Calculated properties

Q: What does ωB97M-V//r2SCAN+rVV10 with a CCSD(T) cluster correction give for the reaction N-H* + B2H6 → N-B2H5* + H2 (first ligand exchange) on beta-Si<sub>3</sub>N<sub>4</sub> (0001) surface, 6.0 NH<sub>2</sub>/nm² + 6.0 NH/nm² (surface supercell of 1.50 nm²) (remark: r2SCAN+rVV10 missed its lab check on barriers; a higher saddle may lie on the way; other bonds change too; the saddle covers only a later part of the step; the saddle covers only part of the step)?
A: The reverse barrier (from the adsorbed products) is 1.76 eV.

Task: estimate the r2SCAN+rVV10 result for the reaction O-SiMe2(NMe2)* + H2O → O-SiMe2(OH)* + HNMe2 (co-reactant's ligand exchange; following O-H* + SiMe2(NMe2)2 → O-SiMe2(NMe2)* + HNMe2; the grafted Si is bonded to one O of the surface) on amorphous SiO2 with 4.1 OH per nm² (1.45 nm² cell) (remark: this method missed its lab check on barriers; a higher saddle may lie on the way; one patch of a glass that a learned potential made; the saddle covers only a later part of the step; the saddle covers only part of the step).
Answer: reverse barrier (from the adsorbed products) 0.87 eV

Task: estimate the rev-vdW-DF2//r2SCAN+rVV10 result for the etch step (*Si)SiI3 + HI(g) → *SiH + SiI4(g) (HI breaking the last Si-Si back bond; once the site has reacted with 2 HI) on Si(111) surface with each topmost Si atom bonded to one H atom (in-plane cell area of 1.15 nm²) (remark: r2SCAN+rVV10 missed its lab check on barriers; a lower path may exist; may include the relief of strain in an etched pit; other bonds change too).
Answer: reverse barrier (from the adsorbed products) 2.03 eV

Task: estimate the r2SCAN+rVV10 result for the ligand transfer O* + SiF4 → O-SiF3* + F*, which hands F to a top In atom (originally bonded to 5 O) on bare bixbyite In2O3(111) (1.78 nm² cell) (remark: not checked against measurements; a higher saddle may lie on the way; the ligand ends on another atom; the saddle covers only a later part of the step; the saddle covers only part of the step).
Answer: reverse barrier 0.77 eV